Simulation summary

r²SCAN+rVV10 gives Ag32RhSn7Se32 (Cm) (remark: the magnetic order is undecided) a net spin moment of 0.0 Bohr magnetons per atom.
hybrid DFT (HSE06) predicts that ordered Ga0.5Al0.5O (Ima2) has a computed Eg of 2.1 eV.